Task: estimate the phonons alone in r2SCAN, at 300 K result for CrB-type YSi.
Answer: mean free path of conduction electrons at room temperature with the r2SCAN meta-GGA 8.3 nm

Q: What does phonons alone in r2SCAN, at 300 K give for Ca₂Cu (space group I4/mmm)?
A: The mean free path of conduction electrons at room temperature with the r2SCAN meta-GGA is 10.2 nm.

Q: What does phonons alone in r2SCAN, at 300 K give for Ru₅B₇ (space group P-6m2)?
A: The mean free path of conduction electrons at room temperature with the r2SCAN meta-GGA is 24.4 nm.

Task: estimate the phonons alone in r2SCAN, at 300 K result for ThBeGe (space group P6₃/mmc).
Answer: mean free path of conduction electrons at room temperature with the r2SCAN meta-GGA 24.6 nm

Q: What does phonons alone in r2SCAN, at 300 K give for CsCl-type NiGa?
A: The mean free path of conduction electrons at room temperature with the r2SCAN meta-GGA is 9.3 nm.

Task: estimate the phonons alone in r2SCAN, at 300 K result for Ta₂WCN₂ (space group Amm2).
Answer: mean free path of conduction electrons at room temperature with the r2SCAN meta-GGA 22.1 nm

Task: estimate the phonons alone in r2SCAN, at 300 K result for ZrSnTe (space group P4/nmm).
Answer: mean free path of conduction electrons at room temperature with the r2SCAN meta-GGA 15.8 nm

Task: estimate the phonons alone in r2SCAN, at 300 K result for LiTh2AlSi2 (space group P-6m2).
Answer: mean free path of conduction electrons at room temperature with the r2SCAN meta-GGA 14.0 nm

Q: What does phonons alone in r2SCAN, at 300 K give for KRh₂As₂ (space group I4/mmm)?
A: The mean free path of conduction electrons at room temperature with the r2SCAN meta-GGA is 11.1 nm.

Task: estimate the phonons alone in r2SCAN, at 300 K result for TiPd₃ (space group I4/mmm).
Answer: mean free path of conduction electrons at room temperature with the r2SCAN meta-GGA 21.0 nm

Q: What does phonons alone in r2SCAN, at 300 K give for Sc2AsCl2 (space group P-3m1)?
A: The mean free path of conduction electrons at room temperature with the r2SCAN meta-GGA is 8.2 nm.

Q: What does phonons alone in r2SCAN, at 300 K give for LaAu₅In (space group I-4m2)?
A: The mean free path of conduction electrons at room temperature with the r2SCAN meta-GGA is 5.5 nm.

Q: What does phonons alone in r2SCAN, at 300 K give for SrAl₂ (space group Imma)?
A: The mean free path of conduction electrons at room temperature with the r2SCAN meta-GGA is 21.3 nm.

Task: estimate the phonons alone in r2SCAN, at 300 K result for LuThAsS (space group R3m).
Answer: mean free path of conduction electrons at room temperature with the r2SCAN meta-GGA 4.5 nm

Q: What does phonons alone in r2SCAN, at 300 K give for Ni₂Al₂Ge (space group P-3m1)?
A: The mean free path of conduction electrons at room temperature with the r2SCAN meta-GGA is 18.3 nm.

Q: What does phonons alone in r2SCAN, at 300 K give for BaIr2Si2 (space group I4/mmm)?
A: The mean free path of conduction electrons at room temperature with the r2SCAN meta-GGA is 17.6 nm.

Task: estimate the phonons alone in r2SCAN, at 300 K result for HfZr2CdB4 (space group P-6m2).
Answer: mean free path of conduction electrons at room temperature with the r2SCAN meta-GGA 7.8 nm

Task: estimate the phonons alone in r2SCAN, at 300 K result for Ru2GaAl2 (space group I4/mmm).
Answer: mean free path of conduction electrons at room temperature with the r2SCAN meta-GGA 18.2 nm

Task: estimate the phonons alone in r2SCAN, at 300 K result for Sr2RhH6 (space group Fm-3m).
Answer: mean free path of conduction electrons at room temperature with the r2SCAN meta-GGA 22.2 nm

Task: estimate the phonons alone in r2SCAN, at 300 K result for CaRuH3 (space group Pm-3m).
Answer: mean free path of conduction electrons at room temperature with the r2SCAN meta-GGA 65.3 nm

Task: estimate the phonons alone in r2SCAN, at 300 K result for TaBeB (space group I4₁md).
Answer: mean free path of conduction electrons at room temperature with the r2SCAN meta-GGA 73.1 nm

Task: estimate the phonons alone in r2SCAN, at 300 K result for cubic Laves phase YRh₂.
Answer: mean free path of conduction electrons at room temperature with the r2SCAN meta-GGA 6.7 nm

Task: estimate the phonons alone in r2SCAN, at 300 K result for Zr₂PTe₂ (space group P-3m1).
Answer: mean free path of conduction electrons at room temperature with the r2SCAN meta-GGA 4.9 nm

Q: What does phonons alone in r2SCAN, at 300 K give for PrPd₅Zn₂ (space group I4/mmm)?
A: The mean free path of conduction electrons at room temperature with the r2SCAN meta-GGA is 14.1 nm.

Task: estimate the phonons alone in r2SCAN, at 300 K result for La₃GaBr₃ (space group Pm-3m).
Answer: mean free path of conduction electrons at room temperature with the r2SCAN meta-GGA 13.9 nm

Task: estimate the phonons alone in r2SCAN, at 300 K result for MgPdAs (space group F-43m).
Answer: mean free path of conduction electrons at room temperature with the r2SCAN meta-GGA 4.7 nm

Task: estimate the phonons alone in r2SCAN, at 300 K result for CaSn (space group Cmcm).
Answer: mean free path of conduction electrons at room temperature with the r2SCAN meta-GGA 9.6 nm

Q: What does phonons alone in r2SCAN, at 300 K give for ThCr2Si2-type SrCo₂Si₂?
A: The mean free path of conduction electrons at room temperature with the r2SCAN meta-GGA is 13.6 nm.

Q: What does phonons alone in r2SCAN, at 300 K give for Ti₂VB₄ (space group Imm2)?
A: The mean free path of conduction electrons at room temperature with the r2SCAN meta-GGA is 11.7 nm.

Task: estimate the phonons alone in r2SCAN, at 300 K result for TiMoTc₂ (space group Fm-3m).
Answer: mean free path of conduction electrons at room temperature with the r2SCAN meta-GGA 22.7 nm

Task: estimate the phonons alone in r2SCAN, at 300 K result for WAl₅ (space group R-3c).
Answer: mean free path of conduction electrons at room temperature with the r2SCAN meta-GGA 12.4 nm

Q: What does phonons alone in r2SCAN, at 300 K give for LiPd₂Sb (space group Fm-3m)?
A: The mean free path of conduction electrons at room temperature with the r2SCAN meta-GGA is 6.1 nm.